## Sr<sub>2</sub>MgB<sub>2</sub>O<sub>6</sub> (space group C2/m)
DFT-PBEsol results
remark: doubtful: it includes the strain energy of another functional's geometry
E<sub>form</sub>: -2.90 eV atom⁻¹